KMnF3 (Pnma): theory against experiment

Néel temperature. Calculations give 79 K with r2SCAN+U. In the lab it is 88 K.